Calculated properties

- BaPtGe (space group P2$_{1}$3): the bands' velocities (r2SCAN, with PBEsol's spin-orbit correction) plasma energy in r2SCAN, with any correction for spin-orbit coupling 2.30 eV
- Sc$_{3}$Ir$_{2}$In$_{3}$ (space group P$\bar{6}$2m): the bands' velocities (r2SCAN, with PBEsol's spin-orbit correction) plasma energy in r2SCAN, with any correction for spin-orbit coupling 4.20 eV
- KIr$_{2}$Sb$_{2}$ (space group I4/mmm): the bands' velocities (r2SCAN, with PBEsol's spin-orbit correction) plasma energy in r2SCAN, with any correction for spin-orbit coupling 3.11 eV
- Sr3Ta4O12 (space group Im-3): the bands' velocities (r2SCAN, with PBEsol's spin-orbit correction) plasma energy in r2SCAN, with any correction for spin-orbit coupling 3.67 eV
- YHf$_{2}$N$_{3}$ (space group P$\bar{3}$m1): the bands' velocities (r2SCAN, with PBEsol's spin-orbit correction) plasma energy in r2SCAN, with any correction for spin-orbit coupling 6.79 eV
- Y$_{3}$GePo$_{2}$ (space group P$\bar{3}$m1): the bands' velocities (r2SCAN, with PBEsol's spin-orbit correction) plasma energy in r2SCAN, with any correction for spin-orbit coupling 3.52 eV
- Hf$_{4}$BN$_{3}$ (space group R$\bar{3}$m), spin-orbit: if heavy: the bands' velocities (r2SCAN, with PBEsol's spin-orbit correction) plasma energy in r2SCAN, with any correction for spin-orbit coupling 5.19 eV
- Ta$_{5}$Rh (space group C2/m): the bands' velocities (r2SCAN, with PBEsol's spin-orbit correction) plasma energy in r2SCAN, with any correction for spin-orbit coupling 5.35 eV
- HfAg (space group P4/nmm): the bands' velocities (r2SCAN, with PBEsol's spin-orbit correction) plasma energy in r2SCAN, with any correction for spin-orbit coupling 4.34 eV
- Hf$_{4}$MoIr$_{3}$ (space group Im$\bar{3}$m), spin-orbit: if heavy: the bands' velocities (r2SCAN, with PBEsol's spin-orbit correction) plasma energy in r2SCAN, with any correction for spin-orbit coupling 4.86 eV
- CaHf$_{3}$N$_{4}$ (space group R$\bar{3}$m), spin-orbit: if heavy: the bands' velocities (r2SCAN, with PBEsol's spin-orbit correction) plasma energy in r2SCAN, with any correction for spin-orbit coupling 4.98 eV
- Sn$_{4}$SbTe$_{3}$ (space group R$\bar{3}$m), spin-orbit: if heavy: the bands' velocities (r2SCAN, with PBEsol's spin-orbit correction) plasma energy in r2SCAN, with any correction for spin-orbit coupling 3.97 eV
- Sc$_{2}$InSn$_{3}$ (space group I4$_{1}$/amd): the bands' velocities (r2SCAN, with PBEsol's spin-orbit correction) plasma energy in r2SCAN, with any correction for spin-orbit coupling 4.28 eV
- Zr$_{2}$Be$_{2}$Hg (space group Cmmm), spin-orbit: if heavy: the bands' velocities (r2SCAN, with PBEsol's spin-orbit correction) plasma energy in r2SCAN, with any correction for spin-orbit coupling 3.33 eV
- Rh$_{7}$Sn (space group P4/mmm): the bands' velocities (r2SCAN, with PBEsol's spin-orbit correction) plasma energy in r2SCAN, with any correction for spin-orbit coupling 4.28 eV
- Ta$_{2}$W$_{3}$Re$_{2}$ (space group I4/mmm), spin-orbit: if heavy: the bands' velocities (r2SCAN, with PBEsol's spin-orbit correction) plasma energy in r2SCAN, with any correction for spin-orbit coupling 4.06 eV
- ε-Cu$_{3}$Sn (space group Pmmn): the bands' velocities (r2SCAN, with PBEsol's spin-orbit correction) plasma energy in r2SCAN, with any correction for spin-orbit coupling 7.42 eV
- HfNb$_{3}$C$_{4}$ (space group Pm$\bar{3}$m): the bands' velocities (r2SCAN, with PBEsol's spin-orbit correction) plasma energy in r2SCAN, with any correction for spin-orbit coupling 6.73 eV
- TiNiIr2 (space group Cmmm), spin-orbit: if heavy: the bands' velocities (r2SCAN, with PBEsol's spin-orbit correction) plasma energy in r2SCAN, with any correction for spin-orbit coupling 3.63 eV
- AlHf$_{3}$N$_{2}$ (space group P6$_{3}$/mmc), spin-orbit: if heavy: the bands' velocities (r2SCAN, with PBEsol's spin-orbit correction) plasma energy in r2SCAN, with any correction for spin-orbit coupling 2.76 eV
- LiPt$_{3}$Be$_{2}$ (space group P4/mmm), spin-orbit: if heavy: the bands' velocities (r2SCAN, with PBEsol's spin-orbit correction) plasma energy in r2SCAN, with any correction for spin-orbit coupling 6.09 eV
- Zr$_{2}$TaGe$_{2}$ (space group P4/mbm): the bands' velocities (r2SCAN, with PBEsol's spin-orbit correction) plasma energy in r2SCAN, with any correction for spin-orbit coupling 3.40 eV
- CsTi3Bi5 (space group P6/mmm): the bands' velocities (r2SCAN, with PBEsol's spin-orbit correction) plasma energy in r2SCAN, with any correction for spin-orbit coupling 3.44 eV
- Sn2Te3 (space group R-3m): the bands' velocities (r2SCAN, with PBEsol's spin-orbit correction) plasma energy in r2SCAN, with any correction for spin-orbit coupling 3.36 eV